DFT results

Within r²SCAN on HSE06 geometries, N on C's site next to a vacancy of C in 4H-SiC (space group P63mc) (4H polytype, charge 0, spin 1/2, on the hexagonal site of C and the quasi-cubic site of C, about Cs symmetry, nucleus: C with 4 Si at 1.87 to 1.90 Å, 1.88 Å from the atom with the most spin, mean of 2 alike) (remark: in a test radical the isotropic part was over 25% off the all-electron value) is found to have a carbon-13 contact hyperfine coupling of 29.6 MHz and a dipolar part of the ¹³C hyperfine interaction, (A∥ − A_iso)/2 of 7.59 MHz.
Substitutional Al (Al_C) in diamond (C) (charge 0, spin 1/2, about C3v symmetry, nucleus: C with 4 C at 1.53 to 1.55 Å, 2.34 Å from the atom with the most spin, mean of 3 alike) was studied in PBEsol on HSE06 geometries, where its carbon-13 contact hyperfine coupling equals 13.0 MHz, its dipolar part of the ¹³C hyperfine interaction, (A∥ − A_iso)/2 equals 4.87 MHz and its Voronoi spin population of the atom equals 0.034 electrons.